Calculated properties

According to DFT (LDA), Sn<sub>5</sub>GeC<sub>6</sub> (space group P31m, #157) has an enthalpy of mixing ΔH<sub>mix</sub> from the P63mc end members SnC and GeC of 16.38 meV per atom, a G<sub>H</sub> of 115.1 GPa, a VRH Young's modulus of 276.2 GPa, an ω<sub>max</sub>(Γ) of the simulation cell of 684.5 cm⁻¹, a Poisson's ratio (Voigt–Reuss–Hill average) of 0.199 and a Vickers hardness (empirical model) of 17.39 GPa.